Q: What does r2SCAN give for Cs$_2$LuF$_5$ (cesium lutetium fluoride) [Cmcm]?
A: The net moment is 0.00 μB/atom.

Task: estimate the r2SCAN result for Mg2SnGeN4 [I-4].
Answer: net moment 0.00 μB/atom

Task: estimate the r2SCAN result for CuV$_3$N$_2$ (copper vanadium nitride) [P-6m2].
Answer: net moment 0.00 μB/atom

Q: What does r2SCAN give for EuCu$_6$HfSb$_6$F$_{42}$ [R-3] (remark: the magnetic order is undecided)?
A: The net moment is 0.12 μB/atom.